r2SCAN+U gives the (101) surface of SrV(AsO4)2 (C2/m) (ending in O over O and 2 O) a surface energy per unit area of 0.64 J m⁻². DFT-r2SCAN predicts that a Ba1 In11 Mg1(021) slab (C2/m, no. 12) (top layer In, then In and MgIn3 and, on the other side, top layer BaIn4, then In) has an average surface energy of 0.40 J m⁻² and an azimuthally averaged mean surface stress (tensile > 0) of 0.9 N/m. DFT-HSE06 predicts that a vacant Ca site in cubic dicalcium germanide has a (-2/-1) charge transition level above the VBM of 0.59 eV and a (-2/-1) charge transition level below the CBM of 0.44 eV. r2SCAN+rVV10 gives Ba4 In2 S5 Te2 (P4/mbm, no. 127) a heat of formation of -1.80 eV/atom. DFT-r2SCAN gives the random-alloy phase of YSi0.233Ga0.767 (Cmcm, no. 63) a ⟨dNN(Si–Si)⟩ of 2.51 angstrom, a mean Si–Ga NN distance of 2.54 angstrom and a ⟨dNN(Ga–Ga)⟩ of 2.58 angstrom. DFT-r2SCAN predicts that a P1 S1 Y1(001) slab (Pnma, no. 62) (top layer S, then S and Y) has a surface energy per unit area of 0.52 J m⁻². DFT-HSE06 predicts that interstitial O in SrY2O4 (Cmcm) has a (0/+1) charge transition level above the VBM of 0.64 eV, a (0/+1) charge transition level below the CBM of 4.06 eV, a (-2/0) charge transition level above the VBM of 2.97 eV and a (-2/0) charge transition level below the CBM of 1.73 eV. r2SCAN+rVV10 gives the random-alloy phase of Cd0.875Sn0.125Se (P63mc, no. 186) (remark: The cell didn't keep the structure that is given, since its atoms moved up to 0.9 Å from their sites, so its values are those of a distorted form) a heat of formation of -0.64 eV/atom. DFT-r2SCAN predicts that Ga at infinite dilution in Fe2 Sc3 Si3 (Cmcm, no. 63) (remark: it replaces Si) has a ΔH_sol at saturation of 0.30 eV and a change in volume on solute incorporation of 3.5 Å³ per solute atom. DFT-r2SCAN gives the (010) surface of Hf4CuSi4 (C2/m) (ending in Hf4CuSi4 over Hf4CuSi4) a surface energy per unit area of 2.52 J m⁻². r2SCAN with HSE06 band edges gives N6 O1 P4 (Pnnm, no. 58) a p-type pinning energy E_pin(p) − E_VBM of 1.81 eV and an n-type pinning energy below the conduction band minimum of 2.60 eV. DFT-r2SCAN gives vanadium dioxide(B) (C2/m, no. 12) a μ0M of 0.34 T and a spin polarization at the Fermi level of 100 %. DFT-r2SCAN predicts that an ordered ScSe0.2S0.8(011) slab (Immm, no. 71) (top layer a half-occupied layer of Se, then Sc) has an outward shift δz of outer Se atoms with respect to mid-slab of 0.17 angstrom. DFT-HSE06 predicts that O-site N paired with a Cu interstitial in monoclinic hafnia has a M_tot (q = +2) of 0 Bohr magnetons, a M_tot (q = +1) of 1 Bohr magnetons and a M_tot (q = 0) of 0 Bohr magnetons. DFT-r2SCAN gives an Au1 Sn4(001) slab (I41/a, no. 88) (top layer a half-occupied layer of Au, then 2 Sn) an outward shift δz of outer Au atoms with respect to mid-slab of -1.44 angstrom. DFT-r2SCAN gives a H-type lanthanum disilicate(001) slab (top layer O, then LaO3, from the bulk band edges) an EA of 1.26 eV. DFT-r2SCAN predicts that a C1 Se1 Y2(10-11) slab (R-3m, no. 166) (top layer a half-occupied layer of Se, then Y) has a surface energy per unit area of 1.26 J m⁻². r2SCAN with HSE06 band edges gives F on S's site in HgBeS2 (Pna21) (site 4a at 0.11 0.16 0.6, in the growth that favours it most) a formation energy (EF = Eg/2) of 1.29 eV. r2SCAN+U predicts that the random-alloy phase of Fe0.25Al0.75BO3 (R-3c, no. 167) has a heat of formation of -2.83 eV/atom. r2SCAN with HSE06 band edges gives a Na-on-Rh antisite defect in Na1 O4 Rh1 Zr1 (Imma, no. 74) (remark: further charges may be stable) an unpaired-electron count n_unp at a net charge of -1 of 1 and an unpaired-electron count n_unp at a net charge of -2 of 0.00. DFT-HSE06 gives In-site Hf paired with In-site Mo in bixbyite indium(III) oxide (Ia-3, no. 206) a (+2/+3) charge transition level above the VBM of 1.98 eV and a (+2/+3) charge transition level below the CBM of 0.62 eV. r2SCAN+rVV10 with HSE06 band edges predicts that Al-site Co in Al1 As3 Sr3 (Cmce, no. 64) has a zero-phonon line (ZPL) for electron capture at q = 0 of 0.87 eV, a relaxation energy E_rel (electron capture, initial charge 0) of 0.25 eV, an average vibrational quantum for electron capture by a centre of charge 0 of 22 meV, a lower bound to the Huang-Rhys S factor for electron capture at a centre in charge state 0 of 11.7, a classical NMP barrier (e⁻ capture, initial charge state 0) of 0.38 eV and an Eem (radiative e⁻ capture, initial charge 0) of 0.61 eV. DD-RSH-CAM gives a vacant Se site in As2Se3 (arsenic selenide) (C2/m, no. 12) (crystallographic site 4i, (x, y, z) = (0.47, 0, 0.71)) (remark: further charges may be stable) a (0/+2) charge transition level above the VBM of 0.62 eV and a (0/+2) charge transition level below the CBM of 0.28 eV. DFT-r2SCAN gives a Ge3 S1 Sc5(0001) slab (P63/mcm, no. 193) (top layer a half-occupied layer of Sc2S, then Sc3Ge3) an outward shift δz of outer Sc atoms with respect to mid-slab of -0.21 angstrom and an outward shift δz of outer S atoms with respect to mid-slab of 0.12 angstrom.